First-principles data

With PET-OMAD-S (machine-learned potential), we obtain for CrV2MoN4 [P-3m1] (-1% biaxial strain in the (0001) plane) an E_strained − E_unstrained of 3.855 meV per atom and an average in-plane stress (tensile positive) of -7.304 GPa.